Calculated properties

Formula; Symmetry; System; Method; Result
Nb4Co3Ir; Pm, no. 6; -; MACE-MPA-0 (machine-learned potential); Debye temperature from elastic wave velocities 303.3 K
WCo5; P-62m; (10-10) surface, 7.5 Å film; GAM; magnetic moment per atom 1.1 μB/atom